First-principles data

1. gaseous GaF3(OMe2), name: (dimethyl ether)trifluorogallium: ωB97M-V without VV10//ωB97X-D3(BJ) (remark: not checked against measurements) isotropic static electronic polarizability 8.28 Å^3
2. gaseous SnMe3(OiPr), name: isopropoxotrimethyltin: ωB97M-V//ωB97X-D3(BJ) (remark: the ion is at best metastable) Sn 5p contribution to the orbital occupied by the extra electron at the optimized anion geometry 39 %, Sn 5s contribution to the orbital occupied by the extra electron at the optimized anion geometry 19 %, C 2p contribution to the orbital occupied by the extra electron at the optimized anion geometry 14 %, O 2p contribution to the orbital occupied by the extra electron at the optimized anion geometry 12 %, H 1s contribution to the orbital occupied by the extra electron at the optimized anion geometry 6 %, C 2s contribution to the orbital occupied by the extra electron at the optimized anion geometry 4 %
3. Si-I, substitutional cobalt, charge -1, spin 1, about Cs symmetry, nucleus: Co with 4 Si at 2.31 to 2.33 Å, part of the defect and with the most spin: r²SCAN on HSE06 geometries (remark: transition-metal guests' couplings missed their lab check; the orbital term is left out, and may be large; in a test radical the isotropic part was over 25% off the all-electron value) A_iso(⁵⁹Co) -34.4 MHz, ⁵⁹Co anisotropic HFCC T (A_∥ = a_iso + 2T) -25.0 MHz
4. HfZrO4 (Pc), vacancy of Hf next to a vacancy of O, polar orthorhombic phase, Hf and Zr in alternate (001) planes, charge -3, spin 1/2, on the O site with 2 Hf and 1 Zr at a mean 2.11 Å, about C1 symmetry, nucleus: O with 2 Hf at 2.05 to 2.25 Å and 2 Zr at 2.15 to 2.27 Å, 5.44 Å from the atom with the most spin: HSE06 isotropic ¹⁷O HFCC -11.9 MHz, electron–nuclear dipolar coupling constant T for ¹⁷O (A∥ = A_iso + 2T) -1.49 MHz, e²qQ/h for ¹⁷O -1.11 MHz, asymmetry of the EFG tensor 0.65, net spin within the atom's Voronoi cell 0.011 electrons, integrated s spin density inside the atomic PAW sphere 0.001 electrons